HfSn2GeO8 (C2/m)
functional: TPSS
direction-averaged hole mass mh (harmonic mean): 1.583 m_0

YTlSTe (R3m)
functional: PBEsol
direction-averaged hole mass mh (harmonic mean): 0.278 m_0
shear modulus (VRH average): 17.85 GPa
VRH-averaged elastic modulus E: 45.95 GPa
stiffness matrix element C11: 66.20 GPa
stiffness matrix element C12: 23.77 GPa

silver metaborate (C2/c)
functional: rVV10
direction-averaged hole mass mh (harmonic mean): 1.923 m_0
shear modulus (VRH average): 25.24 GPa
VRH-averaged elastic modulus E: 68.84 GPa
Poisson's ratio (Voigt–Reuss–Hill average): 0.364
longitudinal acoustic velocity (polycrystalline average): 4.855 km/s

Ba2TaNbO7 (Cm)
functional: r2SCAN
direction-averaged hole mass mh (harmonic mean): 2.678 m_0
highest Γ-point phonon frequency of the simulation cell: 908.7 cm-1

Pb2HfSe4 (I4/mmm)
functional: MVS
direction-averaged hole mass mh (harmonic mean): 0.200 m_0

GaBP2 (P3m1)
functional: r2SCAN
direction-averaged hole mass mh (harmonic mean): 0.331 m_0

YAlIn2N4 (P-42m)
functional: r2SCAN
direction-averaged hole mass mh (harmonic mean): 1.090 m_0

AuBr (I41/amd), on the lattice of AuCl
functional: PBEsol
direction-averaged hole mass mh (harmonic mean): 0.172 m_0

Pb3MgS4 (Amm2)
functional: r2SCAN
direction-averaged hole mass mh (harmonic mean): 0.277 m_0

LaTeO3F (P-1)
functional: r2SCAN+D4
direction-averaged hole mass mh (harmonic mean): 1.792 m_0

Cd3ZnS2Te2 (Pmm2)
functional: OFR2
direction-averaged hole mass mh (harmonic mean): 0.234 m_0

BAl3Sb4 (P-4m2)
functional: LDA
remark: doubtful: the gap is so narrow that the bands may be inverted
direction-averaged hole mass mh (harmonic mean): 0.153 m_0

MgZnHgO3 (P2/m)
functional: r2SCAN+D3(BJ)-ATM
remark: doubtful
direction-averaged hole mass mh (harmonic mean): 1.144 m_0

CsKZn2P2 (P-3m1)
functional: r2SCAN
direction-averaged hole mass mh (harmonic mean): 0.223 m_0

Rb2AgSb (Cmcm)
functional: HLE17
remark: doubtful
direction-averaged hole mass mh (harmonic mean): 3.142 m_0

cadmium gallate (P-42m)
functional: r2SCAN+D4
remark: doubtful
direction-averaged hole mass mh (harmonic mean): 0.846 m_0

CaMgZnWO6 (R3)
functional: HSE06
direction-averaged hole mass mh (harmonic mean): 3.558 m_0
energy relative to the composition-weighted average of CaZn2WO6 and CaMg2WO6 in their R3 forms: 8.788 meV/atom

NaAlTe2 (I-42d)
functional: MVS
direction-averaged hole mass mh (harmonic mean): 0.597 m_0

KLi2Bi (Pmmn)
functional: PBEsol
direction-averaged hole mass mh (harmonic mean): 0.156 m_0
shear modulus (VRH average): 10.73 GPa
VRH-averaged elastic modulus E: 26.33 GPa
highest Γ-point phonon frequency of the simulation cell: 374.6 cm-1
Poisson's ratio (Voigt–Reuss–Hill average): 0.227
longitudinal acoustic velocity (polycrystalline average): 2.808 km/s

Cd2Zn3S4Se (Imm2)
functional: PBEsol
direction-averaged hole mass mh (harmonic mean): 0.328 m_0
shear modulus (VRH average): 24.94 GPa
VRH-averaged elastic modulus E: 66.74 GPa
Poisson's ratio (Voigt–Reuss–Hill average): 0.338
longitudinal acoustic velocity (polycrystalline average): 4.622 km/s

NaAg3SnSe4 (P-43m)
functional: r2SCAN
remark: doubtful
direction-averaged hole mass mh (harmonic mean): 0.493 m_0

Ba4B2O6BrCl (P3m1)
functional: r2SCAN
direction-averaged hole mass mh (harmonic mean): 1.749 m_0
highest Γ-point phonon frequency of the simulation cell: 1213 cm-1
energy relative to the composition-weighted average of Ba2BO3Br and Ba2BO3Cl in their P-3m1 forms: 1.858 meV/atom

HgGa2Se2 (R-3m)
functional: PBEsol
direction-averaged hole mass mh (harmonic mean): 0.231 m_0
shear modulus (VRH average): 11.17 GPa
VRH-averaged elastic modulus E: 28.50 GPa
stiffness matrix element C11: 69.66 GPa
stiffness matrix element C12: 18.20 GPa

CdPbSSe (P3m1)
functional: AK13
direction-averaged hole mass mh (harmonic mean): 1.848 m_0

AgSiAs (R3m)
functional: PBEsol
direction-averaged hole mass mh (harmonic mean): 0.251 m_0
shear modulus (VRH average): 24.75 GPa
VRH-averaged elastic modulus E: 65.56 GPa
stiffness matrix element C11: 102.5 GPa
stiffness matrix element C12: 21.80 GPa

Ga2AlB2N5 (Imm2)
functional: LDA
remark: doubtful
direction-averaged hole mass mh (harmonic mean): 0.792 m_0

Li5PS (P4/mmm)
functional: r2SCAN
direction-averaged hole mass mh (harmonic mean): 0.457 m_0

In5P4Sb (Imm2)
functional: r2SCAN
direction-averaged hole mass mh (harmonic mean): 0.307 m_0

Ca2AlIn3O8 (Pm)
functional: r2SCAN
direction-averaged hole mass mh (harmonic mean): 2.189 m_0
highest Γ-point phonon frequency of the simulation cell: 682.2 cm-1

CaB2ZrS3O3 (P1)
functional: r2SCAN
remark: doubtful
direction-averaged hole mass mh (harmonic mean): 1.259 m_0

Al2CS (P-4m2)
functional: LDA
direction-averaged hole mass mh (harmonic mean): 0.466 m_0

Zn3Al2O6 (R3m)
functional: PBEsol
direction-averaged hole mass mh (harmonic mean): 1.262 m_0
shear modulus (VRH average): 55.28 GPa
VRH-averaged elastic modulus E: 150.2 GPa
stiffness matrix element C11: 248.9 GPa
stiffness matrix element C12: 154.6 GPa